DFT results

| Crystal | Symmetry | System | Method | Remark | Result |
|---|---|---|---|---|---|
| PrCoGa (101) surface | Pnma, no. 62 | Pr-terminated, with Ga beneath | r²SCAN | 4f moments left out | moment within spheres of topmost atoms (Co) 1.55 μB |
| VPd3 | Pm-3m | (111) surface, ending in VPd3 over VPd3 | r²SCAN | - | moment within spheres of topmost atoms (V) 2.14 μB |
| spinel MnFe2O4 (100) surface | - | terminated by half a layer of Mn, with 2 O beneath | r²SCAN+U | - | moment within spheres of topmost atoms (Mn) 3.92 μB; moment within spheres of topmost atoms (Fe) 3.84 μB |
| KMnAs | P4/nmm | (001) surface, ending in K over As | r²SCAN+rVV10 | The ionisation energy lies outside the usual range, so it may be wrong | moment within spheres of topmost atoms (Mn) 4.05 μB |
| La2NiO3F2 (131) surface | Cccm, no. 66 | OF-terminated, with F beneath | r²SCAN+U | - | moment within spheres of topmost atoms (Ni) 1.63 μB |
| NiAs-type NiTe (10-11) surface | - | terminated by half a layer of Ni, with Te beneath | r²SCAN | - | moment within spheres of topmost atoms (Ni) 0.03 μB |
| YCo3 (01-12) surface | R-3m, no. 166 | terminated by 3 Co, with Y beneath | r²SCAN | - | moment within spheres of topmost atoms (Co) 1.83 μB; moment within spheres of topmost atoms (Y) 0.30 μB |
| Y5Rh2O12 | C2/m | (11-2) surface, ending in O over RhO4 | r²SCAN | - | moment within spheres of topmost atoms (Rh) 0.83 μB |